Simulation summary

Compound; Space group; System; Functional; Remark; Result
GeTe; P63/mmc, No. 194; -; PBEsol; doubtful; DOS within ~0.2 eV of E_F 0.128 states/eV per atom
Pd3Zn; P63/mmc, No. 194; -; PBEsol; -; DOS within ~0.2 eV of E_F 1.096 states/eV per atom
TiTaSi4; C2/m; (110) surface, 6.9 Å film; r2SCAN; -; DOS within ~0.2 eV of E_F 0.577 states/eV per atom
Fe; -; thin (001)-oriented layer, thickness ≈ 9 Å, Cu substituted for the outermost Fe; PBEsol; -; "DOS within ~0.2 eV of E_F 0.813 states/eV per atom; spin polarization near E_F -41.38 %; maximum local spin moment 2.415 μB"
Ru2Ir(001) surface; C2/m, No. 12; 6.2 Å thick film; PBE; -; DOS within ~0.2 eV of E_F 1.417 states/eV per atom
MoP; P-6m2, No. 187; -; r2SCAN+rVV10; -; "DOS within ~0.2 eV of E_F 0.376 states/eV per atom; average v_F 6.367 10⁵ m/s"
WGeSi; Cmmm, No. 65; -; revPBE; -; DOS within ~0.2 eV of E_F 0.172 states/eV per atom
cubic Mn3Ga(110) surface; Fm-3m, No. 225; 4.0 Å thick film; r2SCAN; "not the ground state; doubtful: the cells may be in different spin or electronic states, so their differences needn't come from the stated change"; DOS within ~0.2 eV of E_F 0.641 states/eV per atom
Co2AsI(11-20) surface; P-6m2, No. 187; 5.4 Å thick film; BLYP; -; DOS within ~0.2 eV of E_F 0.811 states/eV per atom
L10 AuAg; P4/mmm; (110) surface, 6.2 Å film; PW91; -; DOS within ~0.2 eV of E_F 0.367 states/eV per atom
NiFe; R-3m; (10-10) surface, 5.1 Å film; PBE; -; "DOS within ~0.2 eV of E_F 1.109 states/eV per atom; spin polarization near E_F -67.06 %; maximum local spin moment 2.898 μB"
RhNiAs(001) surface; P4/nmm, No. 129; 12.2 Å thick film; PBEsol; -; DOS within ~0.2 eV of E_F 0.336 states/eV per atom
In2GaAs2Sb; P3m1, No. 156; -; PBE; -; DOS within ~0.2 eV of E_F 0.075 states/eV per atom
TaNbRu2; P4/mmm, No. 123; -; r2SCAN; -; DOS within ~0.2 eV of E_F 0.815 states/eV per atom
pyrite-type NiS2(001) surface; -; 5.5 Å thick film; PBEsol; -; DOS within ~0.2 eV of E_F 0.504 states/eV per atom
Nb3Se2S4; P1, No. 1; -; PBE+D3(BJ); -; DOS within ~0.2 eV of E_F 0.856 states/eV per atom
CoAgSb2(10-10) surface; P-3m1, No. 164; 10.4 Å thick film; PBEsol; -; DOS within ~0.2 eV of E_F 0.623 states/eV per atom
BaFeCoAs2(100) surface; I-4m2, No. 119; 5.9 Å thick film; PBE; doubtful; DOS within ~0.2 eV of E_F 1.157 states/eV per atom
CdIn2; -; thin (001)-oriented layer, ~8 Å slab cut parallel to {111} of the cubic parent structure, with Sn occupying the outermost In sites; PBEsol; doubtful: the k-mesh, or the interpolation on it, may be too coarse; DOS within ~0.2 eV of E_F 0.778 states/eV per atom
Ti2SiGe(11-20) surface; P-6m2, No. 187; 3.5 Å thick film; LDA; doubtful; DOS within ~0.2 eV of E_F 0.459 states/eV per atom
Ta2Mo; Fmmm, No. 69; -; PBE; -; "DOS within ~0.2 eV of E_F 0.915 states/eV per atom; average v_F 5.483 10⁵ m/s; G_H 68.72 GPa; VRH Young's modulus 186.1 GPa; ν_VRH 0.354; polycrystalline longitudinal elastic wave velocity v_l 4.567 km/s"
RbFe2As2; I4/mmm, No. 139; -; PBEsol; -; "DOS within ~0.2 eV of E_F 0.829 states/eV per atom; spin polarization near E_F -64.79 %; maximum local spin moment 0.831 μB"
TiMoN2(10-10) surface; P-3m1, No. 164; 4.9 Å thick film; PBE; -; DOS within ~0.2 eV of E_F 0.515 states/eV per atom
ZrTi4N5; Immm; (001) surface, 7.6 Å film; r2SCAN; -; DOS within ~0.2 eV of E_F 0.502 states/eV per atom